DFT results

compound & case & functional & remark & result \\
\hline
methylated amorphous SiO2 (a model of SiOCH), with 2.8 Si-CH3 and 1.4 OH per nm², carrying the product of O-H* + Ru(EtCp)(dmpd) → O-Ru(EtCp)* + Hdmpd & reaction Ru(EtCp)* + H2 → RuH* + EtCpH, 1.45 nm² cell & r2SCAN+rVV10 & not checked against measurements; from a constrained structure, not a true saddle; one patch of a glass that a learned potential made; the precursor's own reaction is doubtful; the slab may have a lower form & activation barrier (from the adsorbed state) 0.78 eV; transition-state energy (relative to the separated reactants) 0.26 eV \\
amorphous TiO$_{2}$ with 4.1 OH/nm² & reaction SiMe2(NMe2)2 → SiMe2(NMe2)* + NMe2* (SiMe2(NMe2)2 = bis(dimethylamino)dimethylsilane), 1.46 nm² supercell & r2SCAN+rVV10 & this method missed its lab check on barriers; a lower path may exist; one patch of a glass that a learned potential made & activation barrier (from the adsorbed state) 0.97 eV; transition-state energy (relative to the separated reactants) -0.41 eV \\
2×1 reconstruction of the Si$_{0.5}$Ge$_{0.5}$ (100) surface terminated with one hydrogen per dimerized atom & reaction Si-H* + BuSH → Si-SBu* + H2 (BuSH = butanethiol), 1.22 nm² supercell & r2SCAN+rVV10 & this method missed its lab check on barriers; one random arrangement of the alloy & activation barrier (from the adsorbed state) 1.56 eV; transition-state energy (relative to the separated reactants) 1.16 eV \\
stepped 4H-SiC(000$\bar{1}$) surface with bilayer steps, H-terminated except at the reaction site & reaction PH3(g) → PH2* + H* (dissociative adsorption) at two neighbouring atoms of a step's edge (bare Si and bare Si), 2.62 nm² surface cell & r2SCAN+rVV10 & this method missed its lab check on barriers; a barrierless path may exist; a spin crossing wasn't calculated & activation barrier (from the adsorbed state) 0.22 eV; reverse barrier 2.71 eV \\
amorphous Si3N4 with 4.3 NH2 and 4.3 NH per nm² & reaction N-H* + SiMe2(NMe2)2 → N-SiMe2(NMe2)* + HNMe2 (SiMe2(NMe2)2 = bis(dimethylamino)dimethylsilane), 1.16 nm² cell & r2SCAN+rVV10 & this method missed its lab check on barriers; its edge-sharing tetrahedra may be unusually reactive; one patch of a glass that a learned potential made; the slab has a lower form & activation barrier (from the adsorbed state) 1.43 eV; transition-state energy (relative to the separated reactants) 0.68 eV \\
adsorbate-free (111) surface of CoSi$_{2}$ whose outermost trilayer is Si-Co-Si & reaction SiMe3(NMe2) → SiMe3* + NMe2* (SiMe3(NMe2) = (dimethylamino)trimethylsilane), 1.10 nm² supercell & r2SCAN+rVV10 & this method missed its lab check on barriers & activation barrier (from the adsorbed state) 1.29 eV; transition-state energy (relative to the separated reactants) 0.17 eV \\
(2×1) phase of H-capped Si(001) & reaction GeH3(g) + H* → GeH4(g) (abstraction by a radical) at a surface Si atom, 2.36 nm² supercell & rev-vdW-DF2//r2SCAN+rVV10 & r2SCAN+rVV10 missed its lab check on barriers; a barrierless path may exist & activation barrier (from the adsorbed state) 0.02 eV; transition-state energy (relative to the separated reactants) -0.23 eV; reverse barrier (from the adsorbed products) 0.23 eV; overall barrier (largest rise from any state to a later one, desorption included) 0.19 eV \\
hydroxylated monoclinic HfO2(-111), with 2.3 terminal OH and 2.3 bridging OH per nm² & reaction O-H* + HfCl4 → O-HfCl3* + HCl, 1.31 nm² cell & rev-vdW-DF2//r2SCAN+rVV10 & r2SCAN+rVV10 missed its lab check on barriers; the saddle may be that of another motion & activation barrier (from the adsorbed state) 0.52 eV; transition-state energy (relative to the separated reactants) -1.96 eV; largest barrier from a minimum on the path itself 0.54 eV \\
clean Si(001)-2x1, Ge top layer & reaction Al (adatom) + Ge (top layer) → Al (top layer) + Ge (adatom) (an adatom's exchange into the top layer), 2.36 nm² surface cell & HSE06-D3(BJ)//r2SCAN+rVV10 & not checked against measurements & activation barrier 0.72 eV; reverse barrier 0.59 eV \\
PSG with a 1:8 P:Si atomic ratio (modeled as Si$_{32}$P$_{4}$O$_{74}$) & reaction P-O + H2O → P-OH + H-O of one molecule with one P-O bond, one typical site, d(P–O) = 1.54 Å, ∠P–O–Si = 157°, attacked P coordination 4 O, leaving O coordination 1 P + 1 Si & PBE0-D3(BJ) on r2SCAN+rVV10 geometries & barely checked against measurements; the glass is a bond-switching model; other bonds change too; probably about 0.2 eV too low, to judge by coupled cluster on molecules; the highest of 2 saddles; the H passes by way of another atom; includes the molecule's move from another atom, where it may react more easily; a higher saddle may lie on the way & activation barrier (from the molecule's lowest state beside the bond) 1.12 eV \\
clean TiN(100) & reaction BuSH → SBu* + H* (by S-H scission, on the surface's metal atoms; BuSH = butanethiol), 1.16 nm² supercell & rev-vdW-DF2//r2SCAN+rVV10 & r2SCAN+rVV10 missed its lab check on barriers; a structure isn't fully relaxed & activation barrier (from the adsorbed state) 0.72 eV; transition-state energy (relative to the separated reactants) -0.21 eV \\
amorphous InGaZnO$_{4}$ with 6.9 OH/nm² & reaction O-H* + O-Si(SiCl3)Cl2* → (O)2Si(SiCl3)Cl* + HCl (later ligand exchange; following O-H* + Si2Cl6 → O-Si(SiCl3)Cl2* + HCl; the grafted Si is bonded to one O of the surface; SiCl3 = trichlorosilyl), 1.16 nm² surface cell & HSE06-D3(BJ)//r2SCAN+rVV10 & r2SCAN+rVV10 missed its lab check on barriers; may be largely strain; one patch of a glass that a learned potential made & activation barrier 0.36 eV; reverse barrier (from the adsorbed products) 0.58 eV; overall barrier (largest rise from any state to a later one, desorption included) 0.50 eV \\